MoSeTe (space group P-3m1), Sb_Se, 1 in 8; r2SCAN (remark: doubtful: it includes the strain energy of another functional's geometry); substitutional energy 1.81 eV
AuLi3 (space group Fm-3m), Pt_Au, 1 in 8; PW91; substitutional energy -0.13 eV
Ag5CuSn2 (space group Pm), In_Sn (site 2 of 2), 1 in 8; PET-OMAD-S (machine-learned potential); substitutional energy -0.07 eV
ordered Cu2Sb0.5As0.5 (space group P4mm), P_As, 1 in 4; PBE; substitutional energy 0.13 eV
ThNi2B2C (space group I4/mmm), Cu_Ni, 1 in 10; PBEsol; substitutional energy 0.79 eV
ThOs2B2 (space group Fddd), Zr substituting for Th, 1 in 6; MACE-MPA-0 (machine-learned potential); substitutional energy 1.28 eV
GaAlO3 (space group Cm), Ti_Ga (4-fold site), 1 in 6; r2SCAN (remark: doubtful: it includes the strain energy of another functional's geometry); substitutional energy -1.42 eV
In3Ga4P5As2 (space group Cm), Se_As (next to 3 Ga and 1 In), 1 in 4; r2SCAN (remark: doubtful); substitutional energy 0.55 eV
Cu2Al3 (space group P-3m1), Au_Cu, 1 in 12; PBEsol; substitutional energy -0.28 eV
Ta2NbN3 (space group R32), Hf_Ta, 1 in 8; r2SCAN (remark: doubtful); substitutional energy -0.26 eV
NaZnSb (space group P4/nmm), Au substituting for Zn, 1 in 8; PBE (remark: doubtful: it includes the strain energy of another functional's geometry); substitutional energy -0.02 eV
rhombohedral alite (tricalcium silicate), N_O (site 1 of 9), 1 in 15; PBEsol; substitutional energy 5.56 eV